Calculated properties

- GaInBN3 [P3m1]: mBJ mean electron effective mass 0.25 m_e
- Ga2SeS [P3m1], under uniaxial strain of +1% in the [1-100] direction: PBE+D3(BJ) mean electron effective mass 0.17 m_e
- Hf2ZrTiO8 [Cm]: GGA-PBEsol mean electron effective mass 1.04 m_e
- GeSi3O8 [Cmmm]: TPSS mean electron effective mass 0.41 m_e